{"formula": "dissociation of adsorbed CH3CNCH2 into adsorbed CH3C and CH2N on the (101) surface of θ-CuAl2, Al/Cu-terminated", "xc": "rev-vdW-DF2", "remark": "this method missed its lab check", "E_TS − E_IS, with the adsorbed reactant as initial state [eV]": 1.37}
{"formula": "reaction of SiH3Br with H2 to form SiH4 and HBr in the gas phase", "xc": "PBE0-D3(BJ)//ωB97X-D3(BJ)", "remark": "the same calculation in ωB97M-V missed its lab check on activation energies", "activation enthalpy at 298 K relative to the separated reactants on the singlet surface [kJ/mol]": 204.8}
{"formula": "reactant complex of the gas-phase abstraction Sc(Me-amd)3 + H → Sc(CH3NC(CH3)NCH2)(Me-amd)2 + H2", "case": "doublet; Me-amd: N,N'-dimethylacetamidinate", "xc": "PBE0-D3(BJ)//ωB97X-D3(BJ)", "remark": "not checked against measurements", "H − H(separated reactants) at 298 K [kJ/mol]": -4.3}
{"formula": "oxygen vacancy near the interface of germanium (001) with Al2O3", "case": "Al2O3 on the top face of Ge(001), site bonded to 1 Al plus 2 Ge in the amorphous Al2O3, 0.4 Å from interface 1", "xc": "HSE06", "remark": "one site in one model; a metastable level; includes a wider rearrangement of the stack; the carrier is trapped on other atoms nearby; its rebonding leaves an atom further out short of a bond; this method missed its lab check", "thermodynamic charge-state transition energy (-1/-2) from the top of the germanium valence band [eV]": 0.59, "trap depth below the Ge conduction band, -1/-2 transition [eV]": 0.07, "ε(-1/-2) − E_VBM, a-Al2O3 [eV]": 2.87, "trap depth below the conduction band of amorphous Al2O3, -1/-2 transition [eV]": 2.57}
{"formula": "vacant O site near the boundary between non-crystalline HfO2 and non-crystalline SiO2", "case": "within non-crystalline SiO2, 5.5 Å from interface no. 1", "xc": "HISS", "remark": "one site in one model; shallow levels aren't counted", "equilibrium charge state for E_F = E_VBM of a-HfO2 [e]": 2, "equilibrium defect charge in the n-type limit, E_F = E_C of amorphous HfO2 [e]": 0.00}
{"formula": "second transition state for Si–Ge bond cleavage by aqueous F⁻ in the SiGe cluster model Si(GeH3)(OH)2-GeH3", "case": "6 further explicit waters, etchant at 1 mol/L, associative path; at this point: Si-Ge breaks", "xc": "B3LYP-D4/C-PCM", "Si–Ge(leaving group) distance [angstrom]": 3.006, "imaginary-mode frequency ν_i (magnitude) [cm-1]": 94}
{"formula": "La on Ru's site in amorphous Ru70Ta30", "case": "mean over sites", "xc": "r2SCAN", "remark": "not checked against measurements; a learned potential made the glass", "substitutional formation energy referenced to bulk La and bulk Ru [eV]": 1.97}
{"formula": "the reaction CH3OH* → CH3O* + H* on Mo(110) precovered with 1.7 C6H6 per nm²", "case": "1.75 nm² cell", "xc": "harmonic transition-state theory on RPBE//rev-vdW-DF2", "remark": "any barrier to entering the layer is left out", "log₁₀ of the reaction probability per gas-surface collision at 300 °C, without blocking by the layer": -6.5}
{"formula": "tetragonal titanium aluminide", "sg": "No. 123", "case": "L1_0 phase at a negative pressure of −2 GPa held constant, pulled along [001], all other stresses relaxed, stress and strain referred to the dilated cell", "xc": "PBEsol", "remark": "past the first instability in r2SCAN", "true tensile stress at 20% strain [GPa]": 21.4, "true tensile stress at 22.5% strain [GPa]": 23.3, "true tensile stress at 25% strain [GPa]": 24.9, "true tensile stress at 27.5% strain [GPa]": 26.1, "true tensile stress at 30% strain [GPa]": 26.9, "true tensile stress at 32.5% strain [GPa]": 27.4}
{"formula": "gaseous Te(NEtMe)2", "case": "name: bis(ethylmethylamido)tellurium", "xc": "CCSD(T)//ωB97X-D3(BJ)", "remark": "not checked against measurements", "IE_v [eV]": 7.79}
{"formula": "Ni2Al3", "sg": "P-3m1", "case": "Ir on Al's site, the lowest of the inequivalent sites", "xc": "r2SCAN", "QTAIM atomic charge q(Ir) [e]": -1.76, "magnetic moment on the Ir atom [Bohr magnetons]": 0, "trace of the relaxation volume tensor [Å^3]": 0.3, "nearest Ir–Ni separation [angstrom]": 2.51, "nearest Ir–Al separation [angstrom]": 2.60}
{"formula": "a-InGaZnO (In:Ga:Zn = 1:3:2)", "case": "O atom (bonded to 1 In and 2 Ga; 2.83 Å from the defect) at an O vacancy (charge +2; the missing O was bonded to 3 Ga and 1 Zn; nearest metals Ga at 2.1 Å, Ga at 2.3 Å, Ga at 2.3 Å, Zn at 2.4 Å and Ga at 3.0 Å)", "xc": "LAK on r²SCAN geometries", "remark": "such values missed their lab check; a learned potential made the glass", "¹⁷O quadrupolar coupling constant C_Q [MHz]": 5.15}